We ran DFT-LDA on the noncentrosymmetric orthorhombic Pca2₁ polymorph of ZrO2 ((101) film, -1% biaxial strain, homogeneous switching with exchange of the polar and spacer layers) (remark: not checked against measurements) and found that its c-axis spontaneous polarization, half the polarization change on switching is 58.8 μC/cm2.
We ran r2SCAN+rVV10 on wurtzite AlN alloyed with Ga and Y at 4.17% and 4.17% of the cation sites, respectively (cell relaxed to zero stress, single Al44Ga2Y2N48 SQS, all units switched together via the layered hexagonal phase) and found that its c-axis spontaneous polarization, half the polarization change on switching is 131.4 μC/cm2, its average relative displacement of anions and cations on polarization reversal is 1.178 Å and its mean effective charge of an anion over its switching displacement is -2.97 e.